Within SevenNet-0 (machine-learned potential), NiAg [Pm-3m] is found to have an energy of formation of 0.31 eV/atom.
AlRuLa$_2$O$_6$ [P4/mmm] was studied in RPBE (remark: doubtful: it includes the strain energy of another functional's geometry), where its energy of formation equals -2.42 eV/atom.
Within PBE, MoW$_2$TaS$_8$ [P3m1] (remark: doubtful: it includes the strain energy of another functional's geometry) is found to have an energy of formation of -0.92 eV/atom.
Ta4WZrC6 [P3m1] was studied in TPSS (remark: doubtful: it includes the strain energy of another functional's geometry), where its energy of formation equals -0.62 eV/atom.